Simulation summary

r2SCAN meta-GGA predicts that Cs2BaPb2Te4 (C2/m) (shear strain of +3.6% between the [001] and [010] directions) has a hole mass (harmonic mean over directions) of 1.122 m_e, an energy relative to the unstrained cell of 1.181 meV/atom and a shear stress of 0.232 GPa.

GLLB-SC gives BeCN2 (I-42d) ((001)-plane biaxial strain: -0.75%) (remark: doubtful: the differences between the cells may be largely numerical noise or rounding) a hole mass (harmonic mean over directions) of 1.382 m_e.

DFT (PBEsol) predicts that CsAlAsH (P3m1) ((0001)-plane biaxial strain: +1.6%) has a hole mass (harmonic mean over directions) of 1.558 m_e, an energy relative to the unstrained cell of 3.322 meV/atom and a mean in-plane stress, positive in tension of 1.355 GPa.

DFT (PBEsol) predicts that BSb (boron antimonide) (P42/mnm) (shear strain of +3.6% between the [110] and [001] directions) has a hole mass (harmonic mean over directions) of 0.291 m_e, an energy relative to the unstrained cell of 5.453 meV/atom and a shear stress of 2.615 GPa.